Computed values

NiCaSrF6 (P-31c) by r²SCAN+U shifted to the HSE06 gap → onset of direct absorption at 1 per μm 8.10 eV, computed onset above band gap 1.48 eV, onset of direct absorption at 10 per μm 8.41 eV, direct absorption at 589 nm 0.00 per μm, efficiency of an ideal solar cell 0.5 μm thick by direct absorption 0.0 %
Sn2Cu4Y3Si2 (Immm) by r²SCAN → interband ε2 (3 eV) 15, interband ε2 (5 eV) 9.4
Ca2Pt3Sn (R-3m) by r²SCAN → volume 19.9 Å³ per atom
Sn6Mn6Tb (P6/mmm) by r²SCAN → nearest neighbours (Mn–Sn) 2.79 Å, nearest neighbours (Tb–Sn) 3.07 Å